Simulation summary

- monoclinic PtSbAs (001) (No. 14), 12.5 Å slab: DFT (PBEsol) workfunction 4.88 eV
- Cr2Pd2C (R-3m), (10-11) surface, 4.8 Å film: r2SCAN meta-GGA (remark: doubtful) workfunction 4.40 eV
- monoclinic Au5In2 (001) (No. 15), 11.3 Å slab: HSE06 hybrid DFT workfunction 4.34 eV
- tetragonal MgNbPt2 (110) (No. 123), 10.1 Å slab: DFT (PBEsol) workfunction 4.44 eV
- HfTiV2O8, (100) film, about 10 Å thick (on the ordered crystal's own axes), with Se for the outermost O: r2SCAN meta-GGA workfunction 6.08 eV
- ZrSeTe, neutral Te vacancy in a sheet, 36-atom cell: r2SCAN meta-GGA workfunction 4.81 eV
- tetragonal Hf3ZrPd2 (110) (No. 99), 4.6 Å slab: DFT (PBEsol) workfunction 4.08 eV
- SrAgAl2Si (Imm2), (010) surface, 8.8 Å film: HSE12s workfunction 3.66 eV
- Cr3C (Pnma), (001) surface, 11.2 Å film: HSE06 hybrid DFT workfunction 4.55 eV
- Sr4Te3 (R-3m), (10-11) surface, 11.9 Å film: mBEEF workfunction 3.11 eV
- tetragonal YAu2 (001) (No. 139), 17.9 Å slab: HSEsol workfunction 4.75 eV
- Ni2Si, (100) film, ~8 Å thick, outermost Ni replaced by Pd: HISS workfunction 4.92 eV
- monoclinic ScIn2GaN4 (010) (No. 8), 8.0 Å slab: DFT-LDA workfunction 4.68 eV
- β-ZrSi (100), 5.6 Å slab: TM workfunction 3.95 eV
- NiSeS (P213), (001) surface, 11.3 Å film: DFT-LDA workfunction 4.96 eV
- Mg3Ga2Al, (010) film, ~7 Å slab cut parallel to {001} of the tetragonal parent structure, with In occupying the outermost Mg sites: HSE06 hybrid DFT workfunction 4.15 eV
- TaNb2W2Mo (Amm2), (010) surface, 9.0 Å film: HSE06 hybrid DFT workfunction 4.76 eV
- rhombohedral B2PSb (11-20) (No. 160), 5.2 Å slab: sX-LDA workfunction 5.65 eV
- orthorhombic BaCaGe (100) (No. 62), 8.5 Å slab: DFT (PBEsol) workfunction 3.47 eV
- Nb2FePd (P4/mmm), (110) surface, 6.0 Å film: HISS workfunction 4.11 eV
- TiW8 (I4/mmm), (110) surface, 20.1 Å film: DFT (PBEsol) workfunction 4.87 eV
- Y5PdIn4 (P4/mmm), (110) surface, 5.0 Å film: DFT (PBEsol) workfunction 3.30 eV
- IrCo5Ni (I4mm), (100) surface, 6.3 Å film: r2SCAN meta-GGA workfunction 4.46 eV
- tetragonal BaPt4Al4 (001) (No. 87), 9.2 Å slab: DFT (PBEsol) workfunction 4.50 eV